Within r²SCAN, Sc3PdAu2In3 (P-62m) is found to have a scandium 3d occupation number per atom of 1.8, an E_F-referenced center of mass of the occupied Sc 3d partial DOS of -2.06 eV, a palladium 4d occupation number per atom of 9.3, an E_F-referenced center of mass of the occupied Pd 4d partial DOS of -3.57 eV, a gold 5d occupation number per atom of 9.5 and an E_F-referenced center of mass of the occupied Au 5d partial DOS of -5.26 eV. Within r²SCAN, monoclinic MgInSn (P2/m, no. 10) is found to have an indium 5s occupation number per atom of 1.3, an E_F-referenced center of mass of the occupied In 5s partial DOS of -5.29 eV, an indium 5p occupation number per atom of 2.3, an E_F-referenced center of mass of the occupied In 5p partial DOS of -3.35 eV, a tin 5s occupation number per atom of 1.7 and an E_F-referenced center of mass of the occupied Sn 5s partial DOS of -6.91 eV. Within r²SCAN+rVV10, monoclinic C2H4NaO6P (P2/c, no. 13) is found to have a hydrogen 1s occupation number per atom of 0.5, a band center ε_1s − E_VBM of occupied H states of -5.45 eV, a carbon 2p occupation number per atom of 2.2, a band center ε_2p − E_VBM of occupied C states of -5.10 eV, a phosphorus 3p occupation number per atom of 1.1 and a band center ε_3p − E_VBM of occupied P states of -4.83 eV. tetragonal ScHf4N4 (I4/m, no. 87) was studied in r²SCAN, where its scandium 3d occupation number per atom equals 1.8, its E_F-referenced center of mass of the occupied Sc 3d partial DOS equals -2.53 eV, its hafnium 5d occupation number per atom equals 2.5, its E_F-referenced center of mass of the occupied Hf 5d partial DOS equals -3.95 eV, its nitrogen 2p occupation number per atom equals 4.1 and its E_F-referenced center of mass of the occupied N 2p partial DOS equals -5.63 eV. orthorhombic Cr5Pt3 (Cmmm, no. 65) was studied in r²SCAN, where its chromium 3d occupation number per atom equals 4.9, its E_F-referenced center of mass of the occupied Cr 3d partial DOS equals -1.97 eV, its platinum 5d occupation number per atom equals 8.9 and its E_F-referenced center of mass of the occupied Pt 5d partial DOS equals -3.81 eV. Within r²SCAN, YRhB4 (I4/mmm) is found to have an yttrium 4d occupation number per atom of 1.7, an E_F-referenced center of mass of the occupied Y 4d partial DOS of -3.79 eV, a rhodium 4d occupation number per atom of 8.0, an E_F-referenced center of mass of the occupied Rh 4d partial DOS of -3.26 eV, a boron 2p occupation number per atom of 2.5 and an E_F-referenced center of mass of the occupied B 2p partial DOS of -4.68 eV. Fr2AgCuF6 (I4/mmm) was studied in r²SCAN, where its silver 4d occupation number per atom equals 9.8, its band center ε_4d − E_VBM of occupied Ag states equals -1.28 eV, its copper 3d occupation number per atom equals 8.8, its band center ε_3d − E_VBM of occupied Cu states equals -3.54 eV, its fluorine 2p occupation number per atom equals 5.7 and its band center ε_2p − E_VBM of occupied F states equals -2.75 eV. Within r²SCAN, rhombohedral La2(SO4)3 (R-3c, no. 167) is found to have a lanthanum 5d occupation number per atom of 1.0, a band center ε_5d − E_VBM of occupied La states of -3.86 eV, a lanthanum 4f occupation number per atom of 0.2, a band center ε_4f − E_VBM of occupied La states of -2.45 eV, a sulfur 3p occupation number per atom of 1.2 and a band center ε_3p − E_VBM of occupied S states of -5.80 eV. cubic ErCu4Cd (F-43m, no. 216) was studied in r²SCAN, where its erbium 5d occupation number per atom equals 2.7, its E_F-referenced center of mass of the occupied Er 5d partial DOS equals -2.75 eV, its copper 3d occupation number per atom equals 9.8, its E_F-referenced center of mass of the occupied Cu 3d partial DOS equals -3.13 eV, its cadmium 4d occupation number per atom equals 9.9 and its E_F-referenced center of mass of the occupied Cd 4d partial DOS equals -9.19 eV. Within r²SCAN, Sc2TiPtN (P4/mmm) is found to have a scandium 3d occupation number per atom of 1.8, an E_F-referenced center of mass of the occupied Sc 3d partial DOS of -2.38 eV, a titanium 3d occupation number per atom of 2.6, an E_F-referenced center of mass of the occupied Ti 3d partial DOS of -2.10 eV, a platinum 5d occupation number per atom of 9.0 and an E_F-referenced center of mass of the occupied Pt 5d partial DOS of -3.25 eV. Within r²SCAN, trigonal SrRhIrP2 (P3_221, no. 154) is found to have a rhodium 4d occupation number per atom of 8.3, a band center ε_4d − E_VBM of occupied Rh states of -3.22 eV, an iridium 5d occupation number per atom of 8.1, a band center ε_5d − E_VBM of occupied Ir states of -3.62 eV, a phosphorus 3p occupation number per atom of 3.7 and a band center ε_3p − E_VBM of occupied P states of -4.54 eV. Within r²SCAN, monoclinic PbTiSiO5 (C2/c, no. 15) is found to have a silicon 3p occupation number per atom of 0.9, a band center ε_3p − E_VBM of occupied Si states of -5.03 eV, an oxygen 2p occupation number per atom of 5.0 and a band center ε_2p − E_VBM of occupied O states of -3.32 eV.